Within GGA-PBE, SnGeSi6 (space group Cm) (Cm order with 67% unlike pairs) is found to have a ρ of 3.313 g/cc, a mean NN distance of 2.416 Å, an a-axis lattice constant of 13.86 Å, a cell parameter along the b axis of 7.997 Å, a length of lattice vector c of 9.761 Å and a β angle of the conventional unit cell of 90.13 °.
Within GGA-PBE, rhombohedral Hg3 Pb1 Se2 Te2 (space group No. 160) is found to have a ρ of 9.030 g/cc, a mean NN distance of 2.994 Å, an a-axis lattice constant of 4.295 Å, a length of lattice vector c of 42.20 Å and an average distance from the Hg site to its 6 nearest neighbors of 3.012 Å.
trigonal Cu2 S1 Se1 (space group No. 156) was studied in GGA-PBE, where its ρ equals 5.117 g/cc, its mean NN distance equals 2.287 Å, its a-axis lattice constant equals 3.712 Å, its length of lattice vector c equals 6.476 Å and its average distance from the Cu site to its 4 nearest neighbors equals 2.331 Å.
Within GGA-PBEsol, trigonal C2 Ge1 Si3 (space group No. 156) (at 1.5 GPa) is found to have a ρ of 3.907 g/cc and a relative change in volume ΔV/V$_0$ of -1.125 %.